Li2AgTlCl6 (space group R3), Ti_Tl defect, 1 in 4
functional: SevenNet-0 (machine-learned potential)
ΔE_sub: -4.66 eV

B2 CoFe (space group Pm-3m), Au substituting for Co, 1 in 16
functional: r²SCAN
remark: doubtful: it includes the strain energy of another functional's geometry
ΔE_sub: 1.59 eV

GaAl5As3Sb3 (space group P3m1), Si_As defect (next to 3 Al and 1 Ga), 1 in 12
functional: r²SCAN
ΔE_sub: 1.80 eV

Mg9LaY2 (space group R-3m), K substituting for La, 1 in 4
functional: r²SCAN
ΔE_sub: 1.26 eV

In5N2As3 (space group Cm), S_N defect, 1 in 6
functional: LDA
remark: doubtful: it includes the strain energy of another functional's geometry
ΔE_sub: -1.24 eV

indium mononitride (space group F-43m), W_In defect, 1 in 27
functional: r²SCAN
ΔE_sub: 0.57 eV

La4Ti3O12 (space group R-3), Y substituting for La (6-fold site), 1 in 12
functional: HSE06
ΔE_sub: 0.13 eV

Fe5B2Si (space group I4/mcm), Be_Si defect, 1 in 4
functional: MACE-MPA-0 (machine-learned potential)
ΔE_sub: 0.66 eV